First-principles data

With r2SCAN, we obtain for the Ba-Pt-Bi compound BaPt$_2$Bi$_2$ in #11 a density of 11.87 g/cm³, an energy above competing phases of -40 meV/atom, a cohesive energy of 4.29 eV/atom and a states at Fermi level of 0.50 per eV per atom.